DFT results

| crystal | symmetry | system | functional | remark | result |
|---|---|---|---|---|---|
| ordered SrHf$_{0.5}$Zr$_{0.5}$O$_3$ | P4/mcc, no. 124 | - | DFT-LDA | - | volume 13.2 Å³/atom |
| Li$_2$NiCuO$_4$ | P2/m, no. 10 | - | PBE+U | doubtful: it includes the strain energy of another functional's geometry | energy relative to the I-4m2 structure -48.56 meV/atom |
| Ag2CuAl | Cm | Cm order with 50% unlike pairs | PET-MAD-S 1.6 (machine-learned potential) | - | formation energy -0.01 eV/atom |
| ordered AlP$_{0.6}$As$_{0.4}$ | Imm2, no. 44 | - | GFN1-xTB (tight binding) | - | lowest optical phonon at the zone centre (negative if imaginary) 61.75 cm⁻¹ |
| ordered InSe$_{0.75}$S$_{0.25}$ | P3m1, no. 156 | - | PBE+D3(BJ) | - | bulk modulus 27 GPa |
| ordered In$_{0.75}$Sc$_{0.25}$N | P3m1, no. 156 | - | GGA-PBEsol | - | hole mass (harmonic mean over directions) 0.312 m_e; shear modulus (Hill average) 51.11 GPa; Young's modulus (Hill average) 136.6 GPa; elastic constant C11 220.1 GPa; elastic constant C12 114.7 GPa |
| CrFeNi$_2$ | Pmmm, no. 47 | - | GGA-PBEsol | - | net magnetic moment 0.00 μB/atom |
| InB$_2$N$_3$ | Cmc2$_1$, no. 36 | -0.75% biaxial strain in the (100) plane | GGA-PBEsol | - | volume 8.2 Å³/atom |